Calculated properties

crystal & system & functional & result \\
\hline
monoclinic (P21/c) HfO2 with Sc on 12.5% of the cation sites and compensating vacancies on 3.12% of the O sites & clamped to the polar phase's (111) plane at +2% biaxial strain, in its own lowest orientation, one quasi-random Hf28Sc4O62 cell & r2SCAN+rVV10 & calculated density 9.622 g/cm3; effective polar phonon wavenumber 339 cm-1 \\
solid W(C6H9)(C5H5)(CO)2 (C6H9 has SMILES C1=CCCC[CH-]1) & molecular crystal, P21/c symmetry, primitive-cell Z = 4, hypothetical structure with the Cr analogue as template & rev-vdW-DF2 & calculated density 2.260 g/cm3; unit-cell length along the unique axis 7.486 angstrom \\